Simulation summary

LiBC(11-20) surface (P6$_3$/mmc, #194) (film 5.5 angstroms in thickness) was studied in r2SCAN (remark: doubtful: it includes the strain energy of another functional's geometry), where its surface energy γ equals 2.79 J/m².